compound  space group  method  cell volume per atom [Å³ per atom]
Al2PAs  R3m  r2SCAN+D3(BJ)  21
SnSrHf2O6  P4/mmm  PBEsol  14